Calculated properties

Calculations on Sr$_{2}$Bi$_{2}$S$_{5}$ (C2/m) with PBEsol yield a transverse speed of sound in a polycrystal of 1.927 km/s and an elastic Debye temperature of 212.9 K.